Computed values

Task: estimate the ωB97X-D3(BJ) result for gaseous WH2Cl3⁻ (triplet, anion of: trichlorodihydridotungsten).
Answer: shortest central atom–ligand distance d(W–H) 1.693 Å, longest W(center)–H(ligand) distance 1.730 Å, shortest central atom–ligand distance d(W–Cl) 2.315 Å, longest W(center)–Cl(ligand) distance 2.425 Å, smallest angle subtended at tungsten by two bonded chlorine atoms 99 degrees and largest ∠Cl–W–Cl 130 degrees